Computed values

At the r2SCAN level, UNi2B2C in I4/mmm shows an ε2^inter(0.5 eV) of 91, an ε2^inter(0.75 eV) of 56, an ε2^inter(1 eV) of 37, an ε2^inter(1.25 eV) of 27, an ε2^inter(1.5 eV) of 24 and an ε2^inter(2 eV) of 19.
At the r2SCAN level, MgRu2Ge in Cmcm shows an ε2^inter(0.5 eV) of 45, an ε2^inter(0.75 eV) of 46, an ε2^inter(1 eV) of 25, an ε2^inter(1.25 eV) of 22, an ε2^inter(1.5 eV) of 25 and an ε2^inter(2 eV) of 19.
According to r2SCAN, Ti2ZnAl3 in Cmmm has an ε2^inter(0.5 eV) of 41, an ε2^inter(0.75 eV) of 36, an ε2^inter(1 eV) of 35, an ε2^inter(1.25 eV) of 29, an ε2^inter(1.5 eV) of 24 and an ε2^inter(2 eV) of 21.
According to r2SCAN+rVV10, Ba2In2Bi5 in P4/mmm has an ε2^inter(3 eV) of 10 and an ε2^inter(5 eV) of 4.9.
At the r2SCAN level, Zr2WMn3 in R-3m shows an ε2^inter(3 eV) of 19 and an ε2^inter(5 eV) of 12.
At the r2SCAN level, Dy5Au2Sb in I4/mcm shows an ε2^inter(3 eV) of 7.5 and an ε2^inter(5 eV) of 7.3.
According to r2SCAN, ZrAg3In in Cmcm has an ε2^inter(0.5 eV) of 42, an ε2^inter(0.75 eV) of 33, an ε2^inter(1 eV) of 30, an ε2^inter(1.25 eV) of 25, an ε2^inter(1.5 eV) of 21 and an ε2^inter(2 eV) of 19.
At the r2SCAN level, Sc3Rh2Ga9 in Immm shows an ε2^inter(3 eV) of 16 and an ε2^inter(5 eV) of 12.
At the r2SCAN level, YbAuAl in Pnma shows an ε2^inter(0.5 eV) of 85, an ε2^inter(0.75 eV) of 60, an ε2^inter(1 eV) of 40, an ε2^inter(1.25 eV) of 32, an ε2^inter(1.5 eV) of 23 and an ε2^inter(2 eV) of 17.
At the r2SCAN+rVV10 level, CsPd2Bi in Pmmn shows an ε2^inter(0.5 eV) of 8.9, an ε2^inter(0.75 eV) of 8.6, an ε2^inter(1 eV) of 8.5, an ε2^inter(1.25 eV) of 6.1, an ε2^inter(1.5 eV) of 4.2 and an ε2^inter(2 eV) of 5.6.
At the r2SCAN level, Co2Si in Pnma shows an ε2^inter(3 eV) of 11 and an ε2^inter(5 eV) of 7.8.
According to r2SCAN, Mg2Zr2Ir3 in R-3m has an ε2^inter(0.5 eV) of 53, an ε2^inter(0.75 eV) of 50, an ε2^inter(1 eV) of 36, an ε2^inter(1.25 eV) of 29, an ε2^inter(1.5 eV) of 20 and an ε2^inter(2 eV) of 17.
According to r2SCAN, NdMnGeH in P4/nmm has an ε2^inter(0.5 eV) of 15, an ε2^inter(0.75 eV) of 15, an ε2^inter(1 eV) of 14, an ε2^inter(1.25 eV) of 24, an ε2^inter(1.5 eV) of 24 and an ε2^inter(2 eV) of 18.
According to r2SCAN+rVV10, BiTe in P-3m1 has an ε2^inter(0.5 eV) of 19, an ε2^inter(0.75 eV) of 17, an ε2^inter(1 eV) of 20, an ε2^inter(1.25 eV) of 24, an ε2^inter(1.5 eV) of 31 and an ε2^inter(2 eV) of 54.
According to r2SCAN, Zr6CON2 in R3 has an ε2^inter(3 eV) of 11 and an ε2^inter(5 eV) of 8.9.
According to r2SCAN, Fe3Zn5 in Cmmm has an ε2^inter(0.5 eV) of 49, an ε2^inter(0.75 eV) of 35, an ε2^inter(1 eV) of 21, an ε2^inter(1.25 eV) of 19, an ε2^inter(1.5 eV) of 16 and an ε2^inter(2 eV) of 12.
According to r2SCAN, Sc3RhZn2 in Cmmm has an ε2^inter(3 eV) of 10 and an ε2^inter(5 eV) of 9.5.
At the r2SCAN level, CuPdS2 in Pmna shows an ε2^inter(3 eV) of 9.6 and an ε2^inter(5 eV) of 6.5.
At the r2SCAN level, YPdAg2 in I4/mmm shows an ε2^inter(0.5 eV) of 22, an ε2^inter(0.75 eV) of 16, an ε2^inter(1 eV) of 13, an ε2^inter(1.25 eV) of 17, an ε2^inter(1.5 eV) of 21 and an ε2^inter(2 eV) of 15.
According to r2SCAN, Ag2Ga3Sn in Cmcm has an ε2^inter(3 eV) of 9.5 and an ε2^inter(5 eV) of 3.3.
At the r2SCAN level, YScAg4 in P4/mmm shows an ε2^inter(3 eV) of 7.9 and an ε2^inter(5 eV) of 6.0.
According to r2SCAN, Ca5InSn4 in P4/mmm has an ε2^inter(0.5 eV) of 48, an ε2^inter(0.75 eV) of 29, an ε2^inter(1 eV) of 28, an ε2^inter(1.25 eV) of 23, an ε2^inter(1.5 eV) of 15 and an ε2^inter(2 eV) of 7.3.
According to r2SCAN, Ti8Sb in I4/mmm has an ε2^inter(0.5 eV) of 66, an ε2^inter(0.75 eV) of 58, an ε2^inter(1 eV) of 47, an ε2^inter(1.25 eV) of 35, an ε2^inter(1.5 eV) of 31 and an ε2^inter(2 eV) of 18.
At the r2SCAN level, RhPt2Bi4 in C2/m shows an ε2^inter(0.5 eV) of 73, an ε2^inter(0.75 eV) of 60, an ε2^inter(1 eV) of 64, an ε2^inter(1.25 eV) of 40, an ε2^inter(1.5 eV) of 29 and an ε2^inter(2 eV) of 20.
At the r2SCAN level, platinum dialuminide in Pnma shows an ε2^inter(3 eV) of 13 and an ε2^inter(5 eV) of 9.0.
According to r2SCAN+rVV10, Y4InS2 in Cmcm has an ε2^inter(0.5 eV) of 43, an ε2^inter(0.75 eV) of 36, an ε2^inter(1 eV) of 22, an ε2^inter(1.25 eV) of 15, an ε2^inter(1.5 eV) of 12 and an ε2^inter(2 eV) of 13.
According to r2SCAN+U, Am2ZrTiO6 in I4/m has an ε2^inter(3 eV) of 2.1 and an ε2^inter(5 eV) of 3.5.
According to r2SCAN, La3Pt2AgIn3 in P-62m has an ε2^inter(0.5 eV) of 33, an ε2^inter(0.75 eV) of 32, an ε2^inter(1 eV) of 29, an ε2^inter(1.25 eV) of 36, an ε2^inter(1.5 eV) of 35 and an ε2^inter(2 eV) of 15.
At the r2SCAN+rVV10 level, HfTe in P4/nmm shows an ε2^inter(3 eV) of 13 and an ε2^inter(5 eV) of 11.
At the r2SCAN level, Mg2RhZn in Pm shows an ε2^inter(3 eV) of 14 and an ε2^inter(5 eV) of 5.3.
At the r2SCAN level, NdAgSn in P63mc shows an ε2^inter(3 eV) of 13 and an ε2^inter(5 eV) of 7.6.
According to r2SCAN, Cu3Ag2Ga8 in P2/m has an ε2^inter(3 eV) of 10 and an ε2^inter(5 eV) of 4.4.